Relaxed structures from a DFT study of a Ga vacancy near the interface of pseudomorphic Al0.5Ga0.5N on GaN(0001)

They can include metastable forms and reference structures, such as a clean host or a free molecule. Learned potentials proposed many of the starting structures, and made any amorphous part.

A periodic cell (Al40Ga119N160, charge +1), relaxed in r2SCAN:
319
Lattice="12.7344 0 0 0 11.0283 0 0 0 25.6158" pbc="T T T"
N 0.002 1.838 0.726
N 3.182 1.836 0.68
N 6.369 1.838 0.726
N 9.549 1.836 0.682
N 1.59 4.593 0.68
N 4.777 4.595 0.725
N 7.957 4.593 0.681
N 11.144 4.595 0.726
N 6.365 7.35 0.68
N 12.733 7.35 0.68
N 3.185 7.352 0.725
N 9.552 7.352 0.726
N 1.593 10.108 0.725
N 4.773 10.107 0.679
N 7.96 10.109 0.727
N 11.141 10.107 0.681
Ga 1.597 0.92 1.345
Ga 4.771 0.914 1.333
Ga 7.965 0.921 1.346
Ga 11.138 0.914 1.334
Ga 0.006 3.678 1.346
Ga 3.179 3.672 1.333
Ga 6.373 3.678 1.346
Ga 9.546 3.672 1.334
Ga 1.587 6.428 1.333
Ga 4.781 6.435 1.345
Ga 7.954 6.429 1.333
Ga 11.148 6.435 1.346
Ga 3.189 9.191 1.344
Ga 6.362 9.186 1.333
Ga 9.556 9.192 1.345
Ga 12.73 9.185 1.333
N 1.592 0.918 3.301
N 4.772 0.916 3.294
N 7.959 0.919 3.302
N 11.139 0.917 3.295
N 0 3.675 3.302
N 3.18 3.673 3.295
N 6.367 3.676 3.302
N 9.547 3.674 3.295
N 1.588 6.43 3.293
N 4.776 6.433 3.301
N 7.955 6.431 3.295
N 11.143 6.433 3.302
N 3.184 9.19 3.3
N 6.364 9.188 3.294
N 9.551 9.19 3.302
N 12.731 9.188 3.294
Ga 3.182 1.836 3.932
Ga 6.364 1.836 3.93
Ga 9.549 1.837 3.934
Ga 12.731 1.835 3.93
Ga 1.59 4.594 3.932
Ga 4.772 4.593 3.929
Ga 7.957 4.594 3.933
Ga 11.139 4.593 3.93
Ga 3.18 7.35 3.927
Ga 6.366 7.351 3.932
Ga 9.547 7.35 3.929
Ga 12.733 7.351 3.932
Ga 1.589 10.106 3.928
Ga 4.774 10.108 3.932
Ga 7.956 10.107 3.929
Ga 11.141 10.108 3.933
N 3.182 1.835 5.889
N 6.364 1.836 5.888
N 9.549 1.837 5.89
N 12.733 1.835 5.888
N 1.59 4.593 5.889
N 4.773 4.593 5.888
N 7.957 4.593 5.89
N 11.14 4.593 5.888
N 3.181 7.35 5.885
N 6.365 7.35 5.889
N 9.548 7.351 5.888
N 12.733 7.35 5.889
N 1.59 10.106 5.887
N 4.773 10.107 5.889
N 7.957 10.108 5.887
N 11.141 10.108 5.889
Ga 1.591 0.915 6.524
Ga 4.775 0.916 6.524
Ga 7.958 0.918 6.524
Ga 11.142 0.917 6.525
Ga 3.183 3.673 6.522
Ga 6.366 3.674 6.524
Ga 9.55 3.675 6.525
Ga 12.733 3.673 6.524
Ga 1.591 6.431 6.522
Ga 4.773 6.431 6.522
Ga 7.958 6.431 6.524
Ga 11.141 6.43 6.523
Ga -0.001 9.188 6.522
Ga 3.183 9.186 6.522
Ga 6.367 9.189 6.521
Ga 9.55 9.189 6.524
N 1.588 0.915 8.482
N 4.771 0.916 8.48
N 7.955 0.919 8.481
N 11.139 0.918 8.479
N 3.18 3.671 8.475
N 6.364 3.675 8.482
N 9.547 3.676 8.48
N 12.729 3.673 8.48
N 1.589 6.431 8.477
N 4.77 6.432 8.481
N 7.956 6.432 8.479
N 11.138 6.431 8.48
N 3.18 9.185 8.481
N 6.365 9.19 8.475
N 9.547 9.19 8.48
N 12.731 9.19 8.476
Ga 3.181 1.835 9.118
Ga 6.362 1.836 9.119
Ga 9.548 1.838 9.116
Ga 12.729 1.834 9.119
Ga 1.589 4.591 9.113
Ga 4.767 4.591 9.115
Ga 7.955 4.595 9.117
Ga 11.138 4.593 9.12
Ga 3.176 7.347 9.121
Ga 6.364 7.354 9.112
Ga 9.546 7.351 9.117
Ga 12.732 7.352 9.112
Ga 1.587 10.103 9.117
Ga 4.773 10.105 9.114
Ga 7.954 10.108 9.117
Ga 11.14 10.109 9.115
N 3.183 1.831 11.071
N 6.36 1.835 11.075
N 9.551 1.841 11.069
N 12.73 1.832 11.074
N 1.593 4.589 11.058
N 4.765 4.588 11.067
N 7.956 4.597 11.071
N 11.138 4.593 11.076
N 3.176 7.344 11.085
N 6.368 7.358 11.062
N 9.546 7.352 11.073
N 12.731 7.357 11.058
N 1.585 10.101 11.072
N 4.777 10.105 11.065
N 7.957 10.11 11.074
N 11.142 10.111 11.068
Ga 1.591 0.911 11.709
Ga 4.771 0.911 11.72
Ga 7.96 0.922 11.705
Ga 11.138 0.918 11.717
Ga 0.002 3.675 11.708
Ga 3.176 3.67 11.715
Ga 6.362 3.679 11.707
Ga 9.546 3.677 11.718
Ga 1.585 6.425 11.744
Ga 4.773 6.433 11.725
Ga 7.953 6.434 11.715
Ga 11.146 6.434 11.704
Ga 3.185 9.177 11.733
Ga 6.366 9.19 11.716
Ga 9.551 9.192 11.705
Ga 12.729 9.186 11.717
N 1.352 6.299 13.622
N 4.995 6.347 13.607
N 3.216 9.408 13.617
N 1.611 0.942 13.658
N 4.758 0.918 13.682
N 7.995 0.942 13.656
N 11.101 0.899 13.68
N 3.146 3.647 13.68
N 0.011 3.666 13.657
N 6.402 3.686 13.655
N 9.514 3.66 13.681
N 7.947 6.42 13.678
N 11.153 6.45 13.654
N 6.347 9.183 13.682
N 9.581 9.214 13.657
N 12.69 9.178 13.682
Al 3.182 1.829 14.267
Ga 6.376 1.838 14.285
Al 9.55 1.843 14.268
Ga 12.721 1.825 14.286
Al 1.582 4.576 14.272
Ga 4.755 4.589 14.287
Al 7.956 4.601 14.267
Ga 11.141 4.596 14.277
Al 6.382 7.376 14.282
Ga 9.549 7.369 14.287
Al 12.724 7.366 14.277
Ga 1.579 10.094 14.29
Al 4.797 10.118 14.282
Ga 7.966 10.118 14.281
Al 11.136 10.113 14.268
N 3.149 1.818 16.161
N 9.517 1.823 16.161
N 0.023 1.855 16.239
N 6.402 1.857 16.238
N 1.555 4.567 16.165
N 4.806 4.603 16.237
N 7.925 4.581 16.16
N 11.17 4.616 16.234
N 6.348 7.342 16.167
N 12.691 7.341 16.167
N 9.581 7.376 16.239
N 1.611 10.136 16.241
N 4.754 10.102 16.169
N 7.991 10.131 16.238
N 11.107 10.094 16.163
N 3.215 7.377 16.42
Al 1.592 0.928 16.805
Ga 4.77 0.924 16.811
Al 7.966 0.925 16.806
Ga 11.131 0.916 16.811
Ga 3.174 3.671 16.808
Al 6.375 3.679 16.803
Ga 9.542 3.674 16.807
Al 12.733 3.679 16.804
Ga 1.583 6.43 16.767
Al 4.795 6.429 16.776
Ga 7.957 6.43 16.811
Al 11.144 6.437 16.805
Al 3.188 9.214 16.78
Ga 6.363 9.191 16.814
Al 9.555 9.198 16.808
Ga 12.723 9.19 16.812
N 1.624 0.944 18.698
N 7.995 0.941 18.698
N 0.031 3.696 18.696
N 6.404 3.698 18.696
N 4.817 6.45 18.694
N 11.174 6.454 18.697
N 3.217 9.223 18.698
N 9.585 9.213 18.699
N 4.745 0.906 18.768
N 11.108 0.902 18.769
N 3.151 3.657 18.766
N 9.518 3.659 18.765
N 1.553 6.413 18.761
N 7.93 6.416 18.768
N 6.338 9.175 18.77
N 12.699 9.176 18.769
Ga 0.004 1.844 19.337
Al 3.178 1.836 19.336
Ga 6.377 1.845 19.338
Al 9.546 1.838 19.337
Al 1.585 4.59 19.328
Ga 4.782 4.596 19.332
Al 7.955 4.594 19.336
Ga 11.148 4.601 19.336
Ga 3.19 7.359 19.313
Al 6.368 7.354 19.332
Ga 9.559 7.359 19.338
Al 12.726 7.351 19.329
Ga 1.594 10.119 19.334
Al 4.776 10.113 19.333
Ga 7.969 10.117 19.34
Al 11.136 10.11 19.338
N 3.147 1.819 21.228
N 9.515 1.818 21.229
N 1.556 4.576 21.223
N 7.924 4.575 21.228
N 6.331 7.332 21.225
N 12.699 7.332 21.224
N 4.739 10.09 21.226
N 11.107 10.089 21.23
N 0.03 1.857 21.298
N 6.398 1.857 21.298
N 4.806 4.614 21.294
N 11.173 4.614 21.297
N 3.214 7.371 21.285
N 9.582 7.371 21.299
N 1.622 10.128 21.296
N 7.99 10.128 21.3
Al 1.595 0.923 21.865
Ga 4.766 0.916 21.863
Al 7.963 0.923 21.867
Ga 11.133 0.915 21.866
Al 0.003 3.68 21.864
Ga 3.174 3.672 21.861
Al 6.372 3.679 21.865
Ga 9.542 3.671 21.865
Ga 1.585 6.43 21.859
Al 4.777 6.437 21.86
Ga 7.95 6.428 21.864
Al 11.146 6.435 21.864
Al 3.188 9.191 21.86
Ga 6.358 9.186 21.863
Al 9.555 9.193 21.867
Ga 12.725 9.185 21.862
N 1.627 0.939 23.761
N 4.741 0.898 23.823
N 7.994 0.94 23.763
N 11.108 0.899 23.825
N 0.036 3.696 23.76
N 3.149 3.656 23.822
N 6.402 3.697 23.761
N 9.516 3.656 23.825
N 1.558 6.413 23.821
N 7.924 6.413 23.824
N 4.81 6.454 23.758
N 11.178 6.454 23.761
N 3.219 9.21 23.758
N 6.332 9.169 23.823
N 9.586 9.211 23.763
N 12.7 9.169 23.823
Ga 0.004 1.84 24.387
Al 3.18 1.836 24.394
Ga 6.371 1.84 24.387
Al 9.548 1.836 24.397
Al 1.589 4.593 24.395
Ga 4.779 4.598 24.386
Al 7.956 4.593 24.396
Ga 11.147 4.597 24.387
Al 6.364 7.349 24.394
Al 12.732 7.349 24.395
Ga 3.188 7.354 24.385
Ga 9.556 7.354 24.387
Ga 1.597 10.111 24.386
Al 4.771 10.106 24.394
Ga 7.963 10.112 24.388
Al 11.14 10.107 24.396

A periodic cell (Al40Ga119N160, charge +3), relaxed in HSE06:
319
Lattice="12.7344 0 0 0 11.0283 0 0 0 25.6158" pbc="T T T"
N 0.002 1.835 0.733
N 3.18 1.832 0.689
N 6.365 1.836 0.735
N 9.547 1.833 0.69
N 1.589 4.592 0.688
N 4.775 4.595 0.734
N 7.954 4.59 0.689
N 11.143 4.592 0.733
N 6.362 7.348 0.689
N 9.55 7.349 0.733
N 12.732 7.348 0.689
N 3.184 7.351 0.736
N 1.594 10.106 0.735
N 4.77 10.104 0.691
N 7.957 10.106 0.735
N 11.14 10.104 0.689
Ga 4.768 0.912 1.344
Ga 11.135 0.913 1.34
Ga 3.177 3.67 1.34
Ga 9.543 3.67 1.341
Ga 1.585 6.427 1.343
Ga 7.951 6.427 1.341
Ga 6.359 9.184 1.344
Ga 12.728 9.184 1.342
Ga 1.596 0.918 1.356
Ga 7.961 0.919 1.355
Ga 0.003 3.676 1.353
Ga 6.37 3.676 1.355
Ga 4.778 6.433 1.358
Ga 11.145 6.433 1.353
Ga 3.187 9.19 1.36
Ga 9.553 9.19 1.353
N 1.588 0.92 3.315
N 4.767 0.917 3.309
N 7.953 0.922 3.312
N 11.133 0.92 3.3
N 3.176 3.676 3.302
N 6.362 3.679 3.312
N 9.54 3.677 3.302
N 12.73 3.678 3.308
N 1.585 6.433 3.306
N 4.769 6.436 3.316
N 7.949 6.433 3.303
N 11.136 6.435 3.308
N 3.179 9.192 3.32
N 6.356 9.191 3.308
N 9.544 9.192 3.31
N 12.727 9.191 3.305
Ga 3.178 1.842 3.933
Ga 6.361 1.841 3.931
Ga 9.544 1.841 3.931
Ga 12.724 1.84 3.926
Ga 1.586 4.594 3.931
Ga 4.768 4.595 3.93
Ga 7.952 4.597 3.936
Ga 11.134 4.595 3.927
Ga 3.176 7.353 3.935
Ga 6.362 7.353 3.934
Ga 9.541 7.352 3.928
Ga 12.726 7.352 3.928
Ga 1.584 10.11 3.934
Ga 4.769 10.111 3.941
Ga 7.951 10.111 3.929
Ga 11.134 10.112 3.928
N 3.175 1.849 5.902
N 6.356 1.848 5.901
N 9.539 1.844 5.896
N 12.721 1.843 5.892
N 1.582 4.596 5.896
N 4.764 4.601 5.898
N 7.945 4.601 5.903
N 11.129 4.599 5.891
N 3.172 7.358 5.912
N 6.356 7.357 5.901
N 9.535 7.356 5.895
N 12.719 7.355 5.891
N 1.583 10.114 5.911
N 4.763 10.114 5.919
N 7.946 10.116 5.898
N 11.128 10.115 5.892
Ga 1.578 0.935 6.505
Ga 4.766 0.934 6.512
Ga 7.948 0.927 6.515
Ga 11.129 0.925 6.511
Ga 3.175 3.688 6.522
Ga 6.354 3.686 6.524
Ga 9.539 3.682 6.515
Ga 12.719 3.682 6.512
Ga 1.57 6.432 6.505
Ga 4.769 6.434 6.513
Ga 7.947 6.438 6.522
Ga 11.125 6.435 6.511
Ga 3.171 9.194 6.521
Ga 6.364 9.191 6.514
Ga 9.538 9.194 6.511
Ga 12.713 9.191 6.502
N 1.576 0.944 8.483
N 4.765 0.94 8.491
N 7.942 0.932 8.489
N 11.126 0.928 8.479
N 3.176 3.693 8.497
N 6.345 3.695 8.504
N 9.533 3.686 8.483
N 12.714 3.685 8.481
N 1.562 6.43 8.472
N 4.764 6.438 8.493
N 7.935 6.445 8.496
N 11.12 6.439 8.479
N 3.166 9.197 8.55
N 6.362 9.191 8.496
N 9.532 9.197 8.482
N 12.706 9.193 8.473
Ga 1.531 10.141 9.042
Ga 3.17 1.859 9.101
Ga 6.361 1.86 9.108
Ga 9.539 1.852 9.098
Ga 12.707 1.855 9.098
Ga 1.569 4.596 9.108
Ga 4.759 4.612 9.132
Ga 7.949 4.605 9.106
Ga 11.123 4.604 9.103
Ga 3.152 7.306 9.061
Ga 6.349 7.355 9.118
Ga 9.533 7.358 9.1
Ga 12.71 7.352 9.097
Ga 4.797 10.14 9.054
Ga 7.954 10.124 9.098
Ga 11.118 10.121 9.09
N 12.714 1.842 11.072
N 3.175 1.857 11.079
N 6.347 1.865 11.088
N 9.54 1.852 11.068
N 1.576 4.598 11.062
N 7.944 4.608 11.076
N 11.123 4.602 11.074
N 4.747 4.655 11.142
N 3.133 7.341 11.079
N 6.326 7.363 11.118
N 9.521 7.36 11.071
N 12.708 7.362 11.053
N 1.547 10.131 11.075
N 4.771 10.128 11.098
N 7.941 10.129 11.074
N 11.123 10.121 11.06
Ga 3.152 9.193 11.235
Ga 7.952 0.944 11.683
Ga 11.121 0.925 11.691
Ga 1.575 0.951 11.664
Ga 4.761 0.954 11.688
Ga 3.153 3.701 11.712
Ga 6.351 3.713 11.698
Ga 9.536 3.686 11.702
Ga 12.718 3.689 11.687
Ga 7.944 6.436 11.697
Ga 11.122 6.439 11.689
Ga 4.714 6.499 11.736
Ga 6.376 9.2 11.69
Ga 9.537 9.196 11.671
Ga 12.689 9.177 11.668
Ga 1.53 6.422 11.779
N 1.631 0.925 13.639
N 0.004 3.659 13.65
N 9.571 9.2 13.638
N 4.752 0.925 13.673
N 11.097 0.886 13.674
N 7.98 0.964 13.652
N 3.14 3.659 13.693
N 9.504 3.666 13.679
N 6.363 3.761 13.666
N 1.416 6.333 13.651
N 7.909 6.42 13.674
N 11.124 6.454 13.65
N 6.39 9.192 13.677
N 12.662 9.157 13.655
N 4.699 6.606 13.868
Al 1.554 4.616 14.223
Al -0.001 7.298 14.222
Al 3.179 1.846 14.271
Ga 6.403 1.917 14.276
Al 9.552 1.855 14.257
Ga 12.688 1.859 14.265
Ga 4.725 4.579 14.333
Al 7.96 4.609 14.268
Ga 11.137 4.603 14.257
Al 6.47 7.409 14.311
Ga 9.547 7.352 14.268
Al 11.091 10.102 14.25
Ga 8.036 10.152 14.277
Ga 1.262 10.259 14.346
Al 5.125 10.303 14.365
N 3.877 7.538 14.5
N 3.704 7.47 15.753
N 1.558 4.521 16.145
N 12.681 7.328 16.142
N 4.803 10.128 16.145
N 11.129 10.073 16.145
N 0.039 1.809 16.219
N 3.162 1.808 16.158
N 9.534 1.81 16.152
N 6.419 1.851 16.226
N 7.942 4.571 16.163
N 11.184 4.599 16.226
N 6.434 7.34 16.177
N 9.592 7.372 16.225
N 1.645 10.093 16.182
N 8.016 10.132 16.228
N 4.825 4.561 16.258
Al 3.25 9.252 16.714
Al 1.615 0.929 16.816
Al 7.989 0.922 16.814
Ga 11.132 0.892 16.814
Ga 4.789 0.962 16.84
Al 12.715 3.616 16.8
Ga 3.178 3.651 16.834
Al 6.414 3.655 16.825
Ga 9.555 3.655 16.813
Al 4.96 6.345 16.793
Ga 8.016 6.406 16.838
Al 11.11 6.416 16.801
Al 9.575 9.185 16.814
Ga 12.708 9.153 16.831
Ga 1.286 6.229 16.861
Ga 6.43 9.177 16.851
N 4.822 6.445 18.646
N 3.239 9.168 18.588
N 1.643 0.912 18.685
N 8.004 0.93 18.695
N 0.046 3.675 18.683
N 6.416 3.683 18.702
N 1.573 6.398 18.723
N 11.19 6.439 18.685
N 9.599 9.199 18.695
N 4.755 0.888 18.765
N 11.121 0.886 18.759
N 3.162 3.639 18.768
N 9.532 3.645 18.761
N 7.946 6.4 18.774
N 6.355 9.164 18.768
N 12.718 9.159 18.756
Al 9.557 1.825 19.35
Ga 4.798 4.58 19.349
Ga 3.216 7.341 19.319
Al 6.382 7.338 19.347
Ga 1.621 10.089 19.331
Al 4.783 10.088 19.329
Ga 0.015 1.82 19.352
Al 3.188 1.815 19.356
Ga 6.395 1.831 19.364
Al 1.596 4.55 19.356
Al 7.971 4.576 19.357
Ga 11.159 4.583 19.35
Ga 9.573 7.349 19.362
Al 12.721 7.345 19.355
Ga 7.991 10.113 19.363
Al 11.144 10.099 19.352
N 3.155 1.806 21.229
N 9.524 1.806 21.23
N 1.563 4.566 21.224
N 7.932 4.563 21.234
N 6.336 7.319 21.221
N 12.71 7.319 21.223
N 4.739 10.071 21.206
N 11.119 10.077 21.229
N 0.041 1.842 21.294
N 6.403 1.843 21.303
N 4.812 4.606 21.289
N 11.182 4.601 21.295
N 3.22 7.358 21.26
N 9.591 7.36 21.302
N 1.639 10.108 21.274
N 7.997 10.116 21.302
Al 1.606 0.908 21.877
Ga 4.77 0.897 21.88
Al 7.973 0.913 21.887
Ga 11.139 0.903 21.884
Al 0.011 3.667 21.881
Ga 3.182 3.659 21.882
Al 6.38 3.67 21.883
Ga 9.548 3.658 21.884
Ga 1.59 6.417 21.879
Al 4.787 6.426 21.876
Ga 7.955 6.415 21.883
Al 11.155 6.423 21.884
Ga 0 9.175 21.879
Al 3.197 9.179 21.875
Ga 6.361 9.173 21.877
Al 9.565 9.184 21.886
N 1.631 0.927 23.762
N 4.744 0.888 23.825
N 7.997 0.933 23.77
N 11.113 0.892 23.829
N 3.153 3.648 23.826
N 9.521 3.65 23.83
N 0.04 3.688 23.765
N 6.403 3.69 23.767
N 1.564 6.407 23.822
N 4.81 6.448 23.76
N 7.926 6.408 23.828
N 11.183 6.446 23.767
N 3.222 9.199 23.759
N 6.334 9.164 23.823
N 9.589 9.204 23.769
N 12.707 9.163 23.824
Ga 0.01 1.832 24.403
Al 3.182 1.826 24.41
Ga 6.374 1.834 24.404
Al 9.55 1.829 24.413
Al 1.591 4.585 24.41
Ga 4.783 4.593 24.404
Al 7.957 4.586 24.411
Ga 11.151 4.59 24.404
Al 0 7.343 24.411
Ga 3.192 7.348 24.407
Al 6.364 7.344 24.41
Ga 9.559 7.348 24.404
Ga 1.602 10.103 24.405
Al 4.773 10.098 24.412
Ga 7.966 10.105 24.404
Al 11.142 10.1 24.411

A periodic cell (Al40Ga119N160, charge +2, net moment 1 μB), relaxed in HSE06:
319
Lattice="12.7344 0 0 0 11.0283 0 0 0 25.6158" pbc="T T T"
N 0.005 1.838 0.727
N 3.184 1.835 0.684
N 6.369 1.837 0.732
N 9.55 1.835 0.686
N 1.592 4.593 0.683
N 4.779 4.595 0.73
N 7.958 4.592 0.685
N 11.147 4.595 0.726
N 0.002 7.349 0.684
N 6.366 7.35 0.686
N 3.187 7.352 0.732
N 9.555 7.351 0.728
N 1.597 10.108 0.73
N 4.774 10.106 0.688
N 7.962 10.108 0.732
N 11.144 10.105 0.683
Ga 1.598 0.92 1.349
Ga 4.771 0.914 1.339
Ga 11.139 0.915 1.333
Ga 0.006 3.678 1.346
Ga 3.18 3.672 1.335
Ga 9.547 3.672 1.335
Ga 1.589 6.428 1.337
Ga 7.955 6.428 1.335
Ga 11.149 6.434 1.347
Ga 6.363 9.185 1.339
Ga 9.557 9.191 1.348
Ga 12.732 9.186 1.336
Ga 7.965 0.92 1.351
Ga 6.373 3.678 1.35
Ga 4.781 6.434 1.352
Ga 3.19 9.191 1.354
N 1.588 0.92 3.31
N 4.768 0.917 3.306
N 7.953 0.921 3.309
N 11.133 0.919 3.296
N 3.176 3.676 3.298
N 6.362 3.679 3.309
N 9.54 3.677 3.299
N 12.729 3.678 3.304
N 1.585 6.433 3.302
N 4.769 6.435 3.312
N 7.949 6.432 3.299
N 11.136 6.435 3.304
N 3.18 9.192 3.315
N 6.357 9.19 3.305
N 9.544 9.191 3.306
N 12.727 9.191 3.301
Ga 3.178 1.842 3.932
Ga 6.36 1.841 3.931
Ga 9.544 1.841 3.93
Ga 12.724 1.839 3.923
Ga 1.586 4.594 3.929
Ga 4.768 4.594 3.929
Ga 7.952 4.597 3.935
Ga 11.133 4.595 3.925
Ga 3.175 7.352 3.933
Ga 6.362 7.353 3.933
Ga 9.54 7.352 3.927
Ga 12.725 7.352 3.926
Ga 1.584 10.11 3.931
Ga 4.769 10.11 3.939
Ga 7.951 10.111 3.929
Ga 11.134 10.112 3.926
N 3.172 1.846 5.899
N 6.353 1.847 5.9
N 9.534 1.843 5.894
N 12.717 1.841 5.888
N 1.579 4.594 5.894
N 4.761 4.599 5.896
N 7.941 4.6 5.902
N 11.125 4.597 5.889
N 3.168 7.356 5.908
N 6.352 7.355 5.899
N 9.53 7.354 5.894
N 12.715 7.353 5.889
N 1.579 10.112 5.907
N 4.76 10.112 5.917
N 7.942 10.114 5.897
N 11.124 10.114 5.89
Ga 1.575 0.933 6.506
Ga 4.763 0.931 6.515
Ga 7.944 0.925 6.519
Ga 11.125 0.924 6.512
Ga 3.172 3.685 6.525
Ga 6.349 3.684 6.53
Ga 9.534 3.681 6.519
Ga 12.715 3.68 6.513
Ga 1.567 6.43 6.507
Ga 4.764 6.432 6.517
Ga 7.941 6.436 6.527
Ga 11.12 6.433 6.514
Ga 3.167 9.191 6.523
Ga 6.359 9.188 6.519
Ga 9.533 9.192 6.514
Ga 12.709 9.189 6.503
N 1.57 0.94 8.481
N 4.759 0.934 8.491
N 7.934 0.928 8.491
N 11.118 0.925 8.478
N 3.172 3.689 8.497
N 6.337 3.692 8.507
N 9.524 3.683 8.484
N 12.707 3.681 8.478
N 1.555 6.427 8.471
N 4.756 6.435 8.492
N 7.924 6.441 8.499
N 11.111 6.436 8.478
N 3.16 9.191 8.545
N 6.354 9.185 8.498
N 9.525 9.193 8.482
N 12.699 9.191 8.47
Ga 1.526 10.137 9.047
Ga 9.531 1.849 9.105
Ga 3.165 1.854 9.107
Ga 6.352 1.856 9.118
Ga 12.7 1.851 9.103
Ga 1.563 4.591 9.111
Ga 4.751 4.612 9.146
Ga 7.939 4.603 9.117
Ga 11.116 4.601 9.109
Ga 3.147 7.302 9.072
Ga 6.336 7.349 9.135
Ga 12.701 7.349 9.1
Ga 9.523 7.354 9.109
Ga 4.789 10.134 9.063
Ga 7.945 10.12 9.107
Ga 11.11 10.117 9.095
N 12.695 7.36 11.049
N 3.168 1.847 11.079
N 9.53 1.848 11.071
N 12.706 1.836 11.071
N 6.335 1.86 11.094
N 1.568 4.589 11.057
N 7.931 4.604 11.082
N 11.113 4.598 11.074
N 4.736 4.655 11.147
N 3.121 7.335 11.085
N 6.305 7.353 11.129
N 9.506 7.355 11.075
N 1.54 10.126 11.071
N 4.761 10.118 11.098
N 7.93 10.123 11.077
N 11.113 10.117 11.06
Ga 3.142 9.185 11.252
Ga 1.567 0.945 11.675
Ga 4.751 0.942 11.705
Ga 7.941 0.94 11.695
Ga 11.113 0.922 11.7
Ga 3.145 3.693 11.721
Ga 6.337 3.709 11.716
Ga 9.525 3.684 11.712
Ga 12.71 3.684 11.693
Ga 7.926 6.434 11.719
Ga 11.11 6.436 11.698
Ga 6.367 9.191 11.707
Ga 9.527 9.191 11.683
Ga 12.681 9.173 11.675
Ga 1.515 6.413 11.781
Ga 4.69 6.495 11.792
N 1.623 0.912 13.642
N 12.726 3.647 13.647
N 1.38 6.307 13.64
N 9.562 9.199 13.643
N 4.737 0.887 13.683
N 11.089 0.884 13.676
N 7.971 0.96 13.658
N 3.132 3.64 13.688
N 9.492 3.664 13.682
N 6.342 3.753 13.678
N 7.883 6.421 13.689
N 11.106 6.454 13.651
N 6.382 9.184 13.681
N 12.658 9.157 13.651
N 4.666 6.608 13.918
Al 1.548 4.598 14.229
Al 12.721 7.296 14.231
Al 3.174 1.833 14.278
Ga 6.382 1.901 14.287
Al 9.542 1.853 14.264
Ga 12.684 1.853 14.277
Ga 4.697 4.606 14.344
Al 7.942 4.607 14.277
Ga 11.132 4.601 14.262
Ga 9.528 7.347 14.282
Al 6.406 7.394 14.33
Ga 8.017 10.143 14.286
Al 11.086 10.1 14.257
Ga 1.268 10.243 14.363
Al 5.071 10.238 14.378
N 3.789 7.563 14.561
N 3.463 7.364 15.939
N 1.58 4.541 16.135
N 12.726 7.329 16.134
N 11.134 10.079 16.148
N 0.048 1.827 16.226
N 3.168 1.803 16.161
N 6.415 1.848 16.234
N 9.536 1.813 16.157
N 7.945 4.571 16.169
N 11.189 4.6 16.222
N 6.416 7.338 16.197
N 9.61 7.367 16.235
N 1.657 10.094 16.195
N 4.795 10.107 16.167
N 8.016 10.128 16.235
N 4.829 4.575 16.269
Ga 1.606 6.393 16.667
Al 3.252 9.183 16.735
Al 1.621 0.927 16.818
Ga 4.786 0.945 16.842
Al 7.99 0.922 16.815
Ga 11.143 0.903 16.814
Al 0.017 3.666 16.794
Ga 3.181 3.658 16.822
Al 6.407 3.664 16.825
Ga 9.564 3.664 16.811
Al 4.9 6.385 16.803
Ga 8.012 6.412 16.837
Al 11.173 6.42 16.794
Ga 12.721 9.144 16.821
Al 9.582 9.183 16.814
Ga 6.424 9.171 16.857
N 3.247 9.18 18.619
N 1.649 0.919 18.689
N 8.012 0.933 18.699
N 0.057 3.685 18.681
N 6.426 3.685 18.706
N 1.617 6.42 18.655
N 4.838 6.447 18.673
N 11.207 6.444 18.682
N 9.609 9.204 18.697
N 4.762 0.891 18.772
N 11.131 0.892 18.761
N 3.173 3.643 18.763
N 9.542 3.649 18.762
N 7.959 6.405 18.779
N 6.364 9.168 18.78
N 12.728 9.165 18.751
Ga 0.027 1.835 19.341
Al 9.566 1.829 19.345
Al 1.61 4.592 19.308
Ga 4.805 4.587 19.343
Ga 11.174 4.591 19.337
Al 0.033 7.333 19.305
Ga 3.22 7.342 19.323
Al 6.392 7.338 19.348
Ga 9.594 7.349 19.349
Ga 1.631 10.094 19.327
Al 4.788 10.092 19.333
Al 11.158 10.1 19.344
Al 3.194 1.825 19.35
Ga 6.4 1.835 19.359
Al 7.98 4.581 19.352
Ga 7.999 10.114 19.359
N 3.163 1.811 21.229
N 9.533 1.81 21.229
N 1.574 4.579 21.199
N 7.942 4.566 21.234
N 6.349 7.324 21.228
N 12.729 7.32 21.196
N 4.75 10.078 21.215
N 11.129 10.081 21.226
N 0.05 1.849 21.29
N 6.412 1.847 21.304
N 4.821 4.608 21.291
N 11.191 4.606 21.289
N 3.232 7.364 21.272
N 9.604 7.364 21.298
N 1.646 10.115 21.277
N 8.007 10.121 21.304
Al 1.613 0.912 21.869
Ga 4.778 0.903 21.874
Al 7.982 0.917 21.881
Ga 11.15 0.907 21.873
Al 0.025 3.677 21.862
Ga 3.185 3.668 21.865
Al 6.388 3.674 21.877
Ga 9.56 3.664 21.875
Ga 1.601 6.421 21.866
Al 4.797 6.43 21.871
Ga 7.969 6.42 21.875
Al 11.172 6.43 21.863
Ga 0.011 9.171 21.861
Al 3.205 9.183 21.871
Ga 6.371 9.178 21.873
Al 9.576 9.187 21.877
N 1.636 0.931 23.759
N 4.75 0.893 23.825
N 8.004 0.936 23.768
N 11.12 0.895 23.824
N 0.049 3.693 23.754
N 3.158 3.653 23.819
N 6.41 3.692 23.765
N 9.529 3.653 23.826
N 1.57 6.41 23.817
N 7.936 6.411 23.826
N 4.818 6.45 23.76
N 11.193 6.45 23.756
N 3.228 9.204 23.759
N 6.341 9.167 23.824
N 9.597 9.207 23.765
N 12.713 9.164 23.816
Ga 0.016 1.838 24.392
Al 3.187 1.831 24.401
Ga 6.38 1.837 24.398
Al 9.557 1.833 24.405
Al 1.597 4.59 24.401
Ga 4.788 4.595 24.395
Al 7.964 4.589 24.404
Ga 11.16 4.595 24.391
Al 0.007 7.346 24.401
Al 6.372 7.346 24.404
Ga 3.198 7.351 24.398
Ga 9.569 7.35 24.393
Ga 1.607 10.106 24.395
Al 4.779 10.102 24.406
Ga 7.973 10.108 24.397
Al 11.15 10.102 24.401
